Task: estimate the HSE06-D3(BJ)//r2SCAN+rVV10 result for the etch step (*Si)2(*SiH)SiF + H2O(g) → (*Si)(*SiH)SiF(OH) + *SiH (H2O breaking the Si-Si back bond) on Si(100)-(2×1) slab fully H-capped at the dimers, one H per dimer atom (surface unit cell of 1.18 nm²) (remark: r2SCAN+rVV10 missed its lab check on barriers).
Answer: activation energy from the adsorbed state 1.46 eV, apparent activation barrier relative to the separated reactants 1.16 eV, reverse barrier 1.42 eV and overall barrier (largest rise from any state to a later one) 1.46 eV

Task: estimate the RPBE//rev-vdW-DF2 result for (CH3)3CNH2* dissociation to CH3C(CH2)(CH3)NH2* + H* at the (111) surface of nickel (remark: not checked against measurements).
Answer: energy of reaction with all species adsorbed separately 0.58 eV